Simulation summary

HISS predicts that Cl_O in low-density a-InGaZnO4 (5.53 g/cm³) (O site coordinated by one Ga (1.86 Å), one Zn (1.94 Å) and two In (2.32, 2.40 Å) in the pristine host, Fermi level at CBM, relative to ½Cl2 and ½O2) (remark: a learned potential made the glass; not checked against measurements; one site in one model; the ion has left its site, so it's more like an interstitial near a neutral vacancy; includes a lasting rearrangement of the glass) has a defect formation energy, q = -1 of 2.49 eV. r²SCAN-D4//ωB97X-D3(BJ) predicts that the gas-phase dissociative ionization e⁻ + Hacnac → CH3NHC(CH)CH3⁺ (rearranged) + CH3CO + 2 e⁻ (parent molecule: 4-methylamino-3-penten-2-one) has a 0 K thermochemical limit for the reaction of 9.31 eV. r2SCAN gives the Pb_Si defect in alpha-quartz O2Si (P3221) (most stable geometry for each charge state) (remark: the supercell may bias an open shell's anisotropy; not checked against measurements) a lowest diagonal component of the elastic dipole tensor in its principal axes, for charge state -1 and a Fermi level at the valence band edge (positive if it swells the crystal) of 0.9 eV, a median eigenvalue of Pij for q = -1 and EF = Ev (positive = lattice expansion) of 8.2 eV and a highest principal component of the elastic dipole tensor, P_max (charge state -1, Fermi level at the valence band maximum, positive for expansion of the host) of 11.5 eV. harmonic transition-state theory on rev-vdW-DF2 gives the reaction Mo((CH3)3CN)2(N(CH3)2)2* + H* → Mo((CH3)3CN)2(N(CH3)2)* + HN(CH3)2* on Mo(321) (remark: this method missed its lab check on barriers; only an estimate, as no saddle converged) a log10(kf/s⁻¹) at 200 °C, per site at unit coverages of -2.9, a log10(kf/s⁻¹) at 300 °C, per site at unit coverages of -0.3, a log10(kf/s⁻¹) at 400 °C, per site at unit coverages of 1.5 and a log10 of the reverse rate constant in s⁻¹ at 300 °C, per site at unit coverages of -12.0. HSE06 gives an N atom (bonded to 3 Si at 1.71 to 1.78 Å; 3.4 Å from the defect's centre; 3.7 Å into the amorphous Si3N4 from the interface) at an N vacancy (charge -3; 5.8 Å into the amorphous Si3N4 from the interface) in a stack of SiO2 on Si3N4 (remark: one small model of the interface; atoms move off their sites) a nitrogen partial atomic charge (IAO scheme, ground state) of -1.13 e. transition-state theory on r²SCAN+rVV10 predicts that the reaction Si-H + HF → Si-F + H2 of one molecule with one Si-H bond in hydrogenated amorphous silicon nitride (a-SiN:H, 20 at.% H, Si44N62H26 supercell) (one typical 1.49 Å Si–H bond, bonded neighbours: 1 H and 3 N for the target Si, 1 Si for the outgoing H) (remark: not checked against measurements; the glass is a bond-switching model; may be several orders of magnitude too high; no tunnelling or back reaction) has a log₁₀ k (k in s⁻¹, from the reactant complex, 25 °C) of -18.1 and a log10 of the reaction rate per bond in s⁻¹ at 25 °C, in equilibrium with the gas at 1 bar of -18.1. PBE0-D3(BJ) on r²SCAN+rVV10 geometries predicts that the reaction Hf-O + H2O → Hf-OH + H-O of one molecule with one Hf-O bond in glassy HfSiO4 (r(Hf–O) = 2.01 Å, θ(Hf–O–Si) = 103°, one bond selected for low ETS, attacked Hf CN = 6 (O), leaving O CN = 1 (Si) + 1 (Hf)) (remark: a learned potential made the glass; the attacked bond doesn't fully break) has a computed gamma-point energy gap of the simulation cell at the TS geometry of 6.66 eV and a computed supercell band gap at Γ in the product state of 6.64 eV. HISS gives the Mg_Si defect in 4H-CSi (quasi-cubic Si site, spin moment 1 μB in charge state -1 and 0 μB in charge state -2) (remark: this method missed its lab check) a transition level ε(−1/−2) measured from the VBM of 1.42 eV and a transition level ε(−1/−2) measured down from the CBM of 2.26 eV. r²SCAN ΔSCF on r²SCAN+rVV10 geometries gives a Si atom (in C6H19N2Si, which has no bond to the surface; bonded to 2 N and 2 C) of reacted SiMe2(NMe2)2 (turned into C6H19N2Si (with H from the slab, with no bond to the surface)) on H_fcc/Ru(0001) at θ_H = 1 (at a coverage of 0.99/nm²) (remark: not checked against measurements; other products may be lower) an initial-state part of the Si 2p3/2 shift (relative to Si bonded to 2 N and 2 C in gaseous SiMe2(NMe2)2, after adding the adsorbate-free surface's work function) of 3.27 eV. r²SCAN ΔSCF on r²SCAN+rVV10 geometries gives a C atom (bonded to 3 H and Si; one of 2 alike) of intact adsorbed SiMe2Cl2 on unpassivated silicon (100) in the p(2×2) tilted-dimer structure (at a coverage of 0.85/nm²) (remark: not checked against measurements; at best metastable, as a reacted form is lower) a core-level C 1s binding-energy shift (relative to C bonded to 3 H and Si in gaseous SiMe2Cl2) of -0.64 eV, an initial-state part of the C 1s shift (relative to C bonded to 3 H and Si in gaseous SiMe2Cl2) of 0.88 eV and a final-state (screening) part of the C 1s shift (relative to C bonded to 3 H and Si in gaseous SiMe2Cl2) of -1.52 eV. LC-ωPBE-D3(BJ)/SMD//B3LYP-D4 gives Si–N bond rupture upon H2SO4 attack on the silicon nitride model compound SiF3-N(SiH3)2 in aqueous media (with 3 extra water molecules treated explicitly, 1 mol L⁻¹ preassembled etchant, via an associative pathway) (remark: this method missed its lab check) a free energy ΔG of the fourth reaction intermediate referenced to infinitely separated reactants (adduct, 25 °C) of 17.0 kJ mol⁻¹, a G(TS5, Si–N cleavage) − G(separated reactants) at 25 °C of 35.2 kJ mol⁻¹ and a Gibbs free energy of the product complex relative to the separated reactants at 25 °C of -7.4 kJ mol⁻¹. HSE06 on r²SCAN geometries gives an O atom (bonded to 3 In and 1 Ga; 3.83 Å from the defect) at an O vacancy (charge 0; the missing O was bonded to 2 In and 2 Zn; nearest metals In at 1.4 Å, Zn at 2.2 Å, Zn at 2.6 Å, Zn at 2.6 Å and In at 2.7 Å) in a-InGaZnO (In:Ga:Zn = 5:1:6) (remark: such values missed their lab check; a learned potential made the glass; the sign means little, as η is near 1) a nuclear quadrupole coupling constant C_Q of ¹⁷O of -1.78 MHz.